According to rev-vdW-DF2, the band of the bend of OH bonded to Ru and Si (one mode per cell) at the reacting site before the step O-Ru(C5H5)* + H2O → O-Ru(OH)* + CpH (earlier: RuCp2 binds at O-H and loses Cp as CpH) on OH-terminated α-cristobalite SiO2(101) with 4.9 single Si-OH groups per nm² (simulation cell of 1.6 nm²) (remark: not checked against measurements) has an infrared intensity I_⊥ (per cell, field perpendicular to the surface plane) of 1.2 km/mol. According to rev-vdW-DF2, the band of the umbrella of SiH3 bonded to Si (one mode per cell) at the reacting site after the step Si2H6(g) → SiH3* + SiH3* (at the two atoms of one dimer (bare Si and bare C)) on otherwise H-terminated Si(001)-2×1 (simulation cell of 2.4 nm²) (remark: not checked against measurements; the product may have lower forms) has an infrared intensity I_⊥ (per cell, field perpendicular to the surface plane) of 71 km/mol. According to rev-vdW-DF2, the band of the symmetric C-H stretch of CH3 bonded to C (2 modes per cell) at the reacting site before the step O-SiH2(NEt2)* + H2O → O-SiH2(OH)* + HNEt2 (earlier: SiH2(NEt2)2 binds at O-H and loses NEt2 as HNEt2) on a-InGaZnO4 (6.9 OH/nm²) (simulation cell of 1.2 nm²) (remark: not checked against measurements; one small patch, and a learned potential made the glass) has an infrared intensity I_⊥ (per cell, field perpendicular to the surface plane) of 9.3 km/mol. At the r²SCAN+rVV10 level, the band of the antisymmetric N-C stretch of CH3 bonded to N (mixed with the rock of CH3 bonded to N; one mode per cell) at the reacting site before the step NMe2* → NMe* + CH3* (earlier: NMe2 is adsorbed alone) on bare Mo(110) (1.1 nm² cell) (remark: not checked against measurements) shows an infrared intensity I_⊥ (per cell, field perpendicular to the surface plane) of 0.0 km/mol. At the rev-vdW-DF2 level, the band of the antisymmetric deformation of CH3 bonded to C (mixed with the bend of CH bonded to two C and Ru; 3 modes per cell) at the reacting site after the step N-H* + Ru(EtCp)(dmpd) → N-Ru(EtCp)* + Hdmpd (dmpd = 2,4-dimethylpentadienyl) on β-Si3N4(0001) with NH2 and NH coverages of 6.0 and 6.0 nm⁻² (simulation cell of 1.5 nm²) (remark: not checked against measurements; the product may have lower forms) shows an infrared intensity I_⊥ (per cell, field perpendicular to the surface plane) of 7.2 km/mol.